Within r2SCAN+rVV10, Ag1 In1 S1 Te1 (Cc) is found to have a DOS-weighted average of E − E_VBM over occupied Te 5s states of -11.05 eV, an occupation n_5p per Te atom of 4.5, a DOS-weighted average of E − E_VBM over occupied Te 5p states of -2.41 eV, an occupation n_3p per S atom of 4.8 and a DOS-weighted average of E − E_VBM over occupied S 3p states of -3.35 eV. Within r2SCAN, La2Co2SnC (Immm) is found to have an occupation n_5d per La atom of 2.1, a centre of gravity of the occupied La 5d states with respect to the Fermi energy of -2.44 eV, an occupation n_4f per La atom of 0.2, a centre of gravity of the occupied La 4f states with respect to the Fermi energy of -1.82 eV, an occupation n_3d per Co atom of 7.8 and a centre of gravity of the occupied Co 3d states with respect to the Fermi energy of -2.14 eV. F4 Pt1 (P2/c) was studied in r2SCAN+rVV10, where its occupation n_5d per Pt atom equals 7.4, its DOS-weighted average of E − E_VBM over occupied Pt 5d states equals -3.64 eV, its occupation n_2p per F atom equals 5.5 and its DOS-weighted average of E − E_VBM over occupied F 2p states equals -3.89 eV. Experimentally, Cd1 O3 Ti1 (phase not stated) has a bulk modulus of 214 GPa. Within r2SCAN, Cd1 O3 Ti1 (Pmc21) is found to have a bulk modulus B of 175 GPa. Heusler DyPd2Sn was studied in r2SCAN, where its N(EF) equals 0.46 per eV per atom. Within r2SCAN+U, Cr1 F8 Sr2 (C2/m) is found to have a Bader volume averaged over Sr sites of 16.4 Å3, a Bader volume averaged over Cr sites of 6.4 Å3 and a Bader volume averaged over F sites of 15.4 Å3. Within r2SCAN+rVV10, Rb2SiBrCl5 (I4mm) is found to have a principal EFG component Vzz at the Rb site of -0.93 ×10²¹ V/m², a η of the EFG at Rb of 0.00, a magnitude of the Rb quadrupole coupling constant of 3.00 MHz, a max. NQR freq. (Rb) of 1.50 MHz, a principal EFG component Vzz at the Si site of 0.29 ×10²¹ V/m² and a η of the EFG at Si of 0.00. Ag3 Cu1 F8 Na3 (C2/m) was studied in r2SCAN, where its nearest-neighbour bond length d(Cu–F) equals 1.93 angstrom, its nearest-neighbour bond length d(Na–F) equals 2.23 angstrom and its nearest-neighbour bond length d(Ag–F) equals 2.38 angstrom. Within r2SCAN+rVV10, Bi4 Ti1 Zr1 (I422) is found to have a cell volume per atom of 25.2 Å³ per atom. Within r2SCAN, Al1 Hf2 Mo1 (Fm-3m) is found to have an unscreened plasma energy of the conduction electrons of 3.67 eV, a lowest plasmon energy of 17.43 eV, a fraction of incident sunlight absorbed by an opaque specimen of 45 %, a daylight transmittance of a 10 nm film of 25 % and an average interband ε₂ between 800 and 2500 nm of 28. Ti8CuC4 (C2/m) was studied in r2SCAN, where its average Ti Bader charge equals 1.28 e, its average Cu Bader charge equals -1.32 e and its average C Bader charge equals -2.23 e. Within r2SCAN, Cu1 O5 Se1 (P212121) is found to have a B/G ratio of 1.94, a longitudinal elastic wave velocity (vl) of 2.73 km/s, a vt of 1.51 km/s, a vm of 1.68 km/s, a Debye temperature TD of 205 K and a theoretical minimum κL of 0.54 W/mK.